| Crystal | Symmetry | System | observed | Method | Remark | Result |
|---|---|---|---|---|---|---|
| MoTe2 | - | sheet, +0.5% biaxial strain in its plane | - | DFT-LDA | - | lowest optical phonon at the zone centre (negative if imaginary) 119.3 cm⁻¹ |
| trigonal WNbSSe₃ | P3m1 | - | - | GFN1-xTB (tight binding) | - | lowest optical phonon at the zone centre (negative if imaginary) 13.37 cm⁻¹ |
| δ-WC | - | biaxially strained by -4.5% in the (0001) plane | - | DFT (PBE) | - | lowest optical phonon at the zone centre (negative if imaginary) 613.9 cm⁻¹ |
| cubic PbAgCoFe | F4̄3m | - | - | PET-OMat-S (machine-learned potential) | - | lowest optical phonon at the zone centre (negative if imaginary) 74.54 cm⁻¹ |
| trigonal ZnCdSSe | P3m1 | - | - | PET-OMat-S (machine-learned potential) | - | lowest optical phonon at the zone centre (negative if imaginary) 48.23 cm⁻¹ |
| trigonal ordered Si₀.₅Ge₀.₅ | P3m1 | uniaxial ε_[112̄0] = +3.6%, ε⊥ = 0 | - | PET-OMat-S (machine-learned potential) | - | lowest optical phonon at the zone centre (negative if imaginary) 57.46 cm⁻¹ |
| wurtzite GaSb | - | biaxially strained by +2% in the (101̄0) plane | - | DFT (PBEsol) | - | lowest optical phonon at the zone centre (negative if imaginary) 41.31 cm⁻¹ |
| orthorhombic AuIn₃P₄ | Pmmm | - | - | PET-MAD-S 1.6 (machine-learned potential) | - | lowest optical phonon at the zone centre (negative if imaginary) -225.7 cm⁻¹ |
| orthorhombic ordered Zr₀.₂₅Ti₀.₇₅Si | Pmm2 | - | - | MACE-MPA-0 (machine-learned potential) | - | lowest optical phonon at the zone centre (negative if imaginary) 86.33 cm⁻¹ |
| Na6Cl5Br | Cmmm | -1.5% biaxial strain in the (010) plane, other dimensions held | - | DFT (PBE) | - | lowest optical phonon at the zone centre (negative if imaginary) 60.47 cm⁻¹; mean electronic relative permittivity 2.568; long-wavelength refractive index (mean over directions) 1.603 |
| tetragonal ordered InP₀.₅Sb₀.₅ | P4̄m2 | - | - | PET-OMAD-S (machine-learned potential) | - | lowest optical phonon at the zone centre (negative if imaginary) 35.81 cm⁻¹ |
| trigonal Al₃AsSb₂ | P3m1 | - | - | PET-OMat-S (machine-learned potential) | - | lowest optical phonon at the zone centre (negative if imaginary) 34.34 cm⁻¹ |
| orthorhombic PbMg | Pmma | biaxially strained by +3% in the (001) plane | - | MACE-MPA-0 (machine-learned potential) | doubtful: the result may have an error that comes from the set-up or the analysis | lowest optical phonon at the zone centre (negative if imaginary) 103.0 cm⁻¹ |
| TiPd3 | Pm-3m | on the lattice of TiRh3 | - | PET-OMat-S (machine-learned potential) | - | lowest optical phonon at the zone centre (negative if imaginary) 151.3 cm⁻¹ |
| rock-salt GaN | Fm-3m | -1.5% biaxial strain in the (001) plane | - | DFT-LDA | - | lowest optical phonon at the zone centre (negative if imaginary) 126.8 cm⁻¹ |
| wurtzite AlAs | P63mc | -1% biaxial strain in the (10-10) plane | - | SevenNet-l3i5+D3(BJ) (machine-learned potential) | - | lowest optical phonon at the zone centre (negative if imaginary) 69.83 cm⁻¹ |
| tetragonal Ru₂MoZrN₂ | P4mm | - | - | MACE-MPA-0 (machine-learned potential) | - | lowest optical phonon at the zone centre (negative if imaginary) -81.84 cm⁻¹ |
| tetragonal TiPbO₃ | - | biaxially strained by +3% in the (110) plane | unstrained TiPbO3 (P4mm): electronic permittivity 7 (300 K), refractive index 2.6977 (at 589 nm) | DFT (PBEsol) | - | lowest optical phonon at the zone centre (negative if imaginary) 82.42 cm⁻¹; mean electronic relative permittivity 6.850; long-wavelength refractive index (mean over directions) 2.617 |
| orthorhombic AlGaPSb | Pmm2 | - | - | PET-OMAD-S (machine-learned potential) | - | lowest optical phonon at the zone centre (negative if imaginary) 75.45 cm⁻¹ |
| rhombohedral Zn₃CdS₃Se | R3m | biaxially strained by +3% in the (0001) plane | - | DFT (PBEsol) | - | lowest optical phonon at the zone centre (negative if imaginary) 64.47 cm⁻¹ |
| Pb2HfTiO6 | Pmm2 | - | - | MACE-MPA-0 (machine-learned potential) | - | lowest optical phonon at the zone centre (negative if imaginary) -48.29 cm⁻¹ |
| rhombohedral NaSbTe₂ | R3̄m | +3.6% axial strain in the [0001] direction | - | PBE+D3(BJ) | doubtful | lowest optical phonon at the zone centre (negative if imaginary) 87.31 cm⁻¹ |
| monoclinic Al₃GaZn₂O₈ | Cm | - | - | MACE-MPA-0+D3(BJ) (machine-learned potential) | - | lowest optical phonon at the zone centre (negative if imaginary) 105.9 cm⁻¹ |
| tetragonal Pb₄HgCo | I422 | - | - | SevenNet-0 (machine-learned potential) | - | lowest optical phonon at the zone centre (negative if imaginary) -38.98 cm⁻¹ |